DFT results

1. MnCoGe4 (space group I4/m), dilute Cd solute: r2SCAN Cd solution enthalpy 0.22 eV, solution energy of Cd at the solubility limit 0.22 eV, Cd impurity relaxation volume Ω_rel 6.2 Å^3
2. Sn3GeO8 (space group Immm), V on Sn's site: the study of a defect (r²SCAN, against HSE06's band edges) formation energy of the defect with the Fermi level at mid-gap, under growth conditions that favour it 0.02 eV, ΔHf of the defect at EF = E_VBM + Eg/2 on its energetically preferred site, in its most favorable growth limit -0.08 eV
3. Ga₇AlP₈ (space group F4̄3m): HSE06 HSE06 main Raman peak position in the region above 50 cm⁻¹ 361 cm^-1, HSE06-calculated scattering efficiency S of the strongest Raman band above 50 cm⁻¹ 364.9 10⁻⁹ per cm and steradian, total Raman dS/dΩ (HSE06, non-LO modes with ω > 50 cm⁻¹) 624.5 10⁻⁹ per cm and steradian, fraction of the total integrated Raman intensity in the strongest peak (HSE06) 58 %, highest Γ-point phonon frequency without LO–TO splitting (HSE06) 437 cm^-1
4. In3Te2 (space group R-3m), (01-18) surface: r²SCAN+rVV10 surface energy σ 0.40 J m⁻²
5. α-strontium pyrophosphate: r²SCAN+rVV10 net magnetic moment μ 0.00 μB/atom
6. Zr₃GeTe₃ (space group R3m): r²SCAN+rVV10 modulus of elasticity in shear 29 GPa, Young's modulus 74 GPa
7. zirconium monochloride (space group R3̄m): r²SCAN+D4 formation energy from the elements -1.58 eV per atom [expt.: formation enthalpy = -63 kcal/mol (single crystal, 298.15 K)]
8. (001) chalcopyrite MgSnP₂ surface: r2SCAN surface energy σ 0.86 J m⁻²
9. (010) HfTi₃TaN₄ surface (space group Cm): RPA, on RPBE's structures E_ads^RPA(CO) -2.77 eV
10. Sm₂MnRhO₆ (space group P1̄): HSE06 formation energy from the elements -2.55 eV per atom
11. Hf₃BN₂ (space group Immm), Ru at infinite dilution: r2SCAN heat of solution of ruthenium on the hafnium sublattice 3.32 eV, enthalpy of solution of Ru substituting for Hf at the solubility limit 4.71 eV, volume change per Ru atom substituting for Hf -3.4 Å^3
12. Sr₃(BO₃)P (space group P6₃/mmc), gap: HSE06, wavelength: 589, thickness: 500: an independent-particle absorption spectrum (r²SCAN, shifted to HSE06's gap) calculated blueshift of the optical absorption onset from the electronic band gap 0.46 eV, real part of the complex refractive index at 589 nm 2.24, Δn at 589 nm 0.111